Formula & Symmetry & Theory & Result \\
\hline
F$_6$HfLiRb & P312 & PET-MAD-S 1.6 (machine-learned potential) & shear modulus (Hill average) 13.18 GPa; Young's modulus (Hill average) 34.28 GPa; elastic constant C11 52.14 GPa; elastic constant C12 22.85 GPa; elastic constant C13 17.19 GPa; elastic constant C33 42.12 GPa \\
Cs2HSeI & P21/m & DFT (r2SCAN) & static dielectric constant 6 \\
AuBeCuSe$_4$Si & I$\bar{4}$ & PET-OMAD-S (machine-learned potential) & elastic Debye temperature 263.1 K \\
Zn2BC2 & I4/mmm & DFT-PBEsol & density of states within about 0.2 eV of the Fermi level 0.156 states/eV per atom; shear modulus (Hill average) 40.40 GPa; Young's modulus (Hill average) 110.6 GPa; elastic constant C11 211.8 GPa; elastic constant C12 112.3 GPa; elastic constant C13 54.56 GPa \\